Computed values

## AlIr₂Ca₂ (space group Immm, no. 71)
PET-OMAD-S (machine-learned potential) results
energy of formation: -0.57 eV per atom

## HgEu (space group Pm3̄m, no. 221), started as Pnma
DFT (PBEsol) results
energy of formation: -0.64 eV per atom

## PICl₆ (space group P4̄2₁m, no. 113)
rev-vdW-DF2 results
energy of formation: -0.69 eV per atom

## ordered Ta₀.₅Nb₀.₅P (space group Pc, no. 7)
LAK results
energy of formation: -0.98 eV per atom